crystal	space group	case	functional	theoretical Eg [eV]
MgZn4S5	I-4	on the lattice of MgZn4Se5	DFT-LDA	1.50